Calculated properties

Formula, Space group, Case, Method, Remark, Surface energy [J/m²]
ZrTi4N6, Cmcm, (130) surface, DFT (PBEsol), -, 1.61
Mg2IrGa3, Cmcm, (100) surface, r2SCAN meta-GGA, -, 0.85
Ni4AuAl3, P4/mmm, "(113) surface, no spin", r2SCAN meta-GGA, -, 1.85
CaYIn, P63/mmc, (11-23) surface, r2SCAN meta-GGA, -, 0.99
CeRuRh, Imma, (010) surface, r2SCAN meta-GGA, -, 1.60
rock-salt TiN, Fm-3m, (100) surface, r2SCAN meta-GGA, -, 1.52
Nb5Ge3, I4/mcm, (211) surface, r2SCAN meta-GGA, -, 2.27
ZrMoO4, P2/c, (11-1) surface, r²SCAN+U+rVV10, -, 1.39
Hf2TaSi2, P4/mbm, (310) surface, r2SCAN meta-GGA, -, 2.61
ordered Cd0.25Zn0.75Se, P-43m, (110) surface, r²SCAN+rVV10, -, 0.52
FeGeSi30, P1, "(121) surface, no spin", r2SCAN meta-GGA, may be polar, 1.44
inverse perovskite Ba3SiO, -, (120) surface, r2SCAN meta-GGA, perhaps lowered by a distortion, 0.55
Lu5Pt3, P63/mcm, (10-12) surface, r2SCAN meta-GGA, -, 1.05
BaAu2P4, Fddd, (013) surface, r2SCAN meta-GGA, -, 0.57
Ag3Ge5P6, I-43m, (211) surface, r2SCAN meta-GGA, may be polar, 0.89
Sc2CdN, P63/mmc, (10-10) surface, r2SCAN meta-GGA, -, 1.18
Li2PdAl, F-43m, (331) surface, DFT (PBEsol), -, 1.05
CuCd2GaTe4, I-42m, (101) surface, r²SCAN+rVV10, -, 0.49
UReB4, Pbam, (041) surface, r²SCAN+rVV10, -, 2.85
Hf7Sn8GeO32, Fmmm, (011) surface, r2SCAN meta-GGA, -, 1.42
zircon scandium vanadate, -, (101) surface, r2SCAN meta-GGA, -, 0.83
BaNi3As2, C2/m, "(010) surface, no spin", r2SCAN meta-GGA, -, 0.90
CaRh3Si2, Imma, (011) surface, r2SCAN meta-GGA, -, 1.83
Sm3Au3Sb4, I-43d, (100) surface, r2SCAN meta-GGA, -, 1.06
NiPdSi2, Pmn21, "(001) surface, no spin", r2SCAN meta-GGA, -, 1.53
PbTiO4, P2/c, (012) surface, r2SCAN meta-GGA, -, 1.29
Ni5O6, C2/m, (131) surface, r2SCAN meta-GGA, -, 1.06
ZrNbGe, Pnma, (112) surface, r2SCAN meta-GGA, -, 2.15
SiAsS, P-1, (001) surface, r²SCAN+rVV10, -, 0.14
Ni3Sb, Pmmn, "(001) surface, no spin", r2SCAN meta-GGA, -, 1.14
stannite Cu2CdSiTe4, I-42m, (001) surface, r²SCAN+rVV10, -, 0.45
Cu7Au, P4/mmm, (113) surface, r²SCAN+rVV10, -, 1.85